SrCd2Si2 (space group P-3m1) (lattice parameters set to SrAl2Si2 values) was studied in GGA-PBE, where its density of electronic states g(E) within roughly 0.2 eV on either side of the Fermi level equals 0.577 states/eV per atom.

Within MACE-MPA-0 (machine-learned potential), Ta2V2CN3 (space group C2/m) (remark: without LO-TO splitting) is found to have a highest Γ-point phonon frequency of 714 cm-1.

An atomically thin sheet of WMoSe2Te2 was studied in GGA-PBE (remark: doubtful), where its CBM depth below vacuum equals 4.43 eV.

Within PBE+U, MgFeGeO4 (space group Pnma) is found to have a max. atomic spin moment ms of 3.750 μ_B.

Pb2ZrTaO6 (space group P4/mmm) was studied in GGA-PBEsol, where its enthalpy of formation equals -2.31 eV per atom.

Within PET-OMAD-S (machine-learned potential), GaAlSb2 (space group P-4m2) (-2% (001) biaxial strain) is found to have a wavenumber of the lowest-lying optical phonon at the Brillouin zone centre (negative if imaginary) of 55.89 cm-1.

Within DFT-LDA, Sr2ZrSnO6 (space group I4/m) (remark: doubtful: it includes the strain energy of another functional's geometry) is found to have an enthalpy of formation of -3.19 eV per atom.

MoW3S2Se6 (space group Pm) was studied in PBE+D3(BJ), where its enthalpy of formation equals -0.69 eV per atom.

Within GGA-PBEsol, a sheet of GeSb2SeTe3 (+1.2% biaxial strain in its plane) (remark: doubtful) is found to have a valence band maximum below the vacuum level of 5.09 eV.

Within r²SCAN, Cd2HgS3 (space group P3m1) is found to have a volume of 25.7 A^3/atom.

Hf3SnO8 (space group Amm2) was studied in GGA-PBE, where its ρ_calc equals 9.358 g/cc, its mean nearest-neighbour (NN) spacing equals 2.052 Å, its length of lattice vector a equals 3.584 Å, its b equals 7.252 Å, its length of lattice vector c equals 10.68 Å and its average distance from the Sn site to its 4 nearest neighbors equals 2.063 Å.

BaSrCuO3 (space group Imm2) (-2.25% (001) biaxial strain) was studied in DFT-LDA, where its density of electronic states g(E) within roughly 0.2 eV on either side of the Fermi level equals 0.121 states/eV per atom.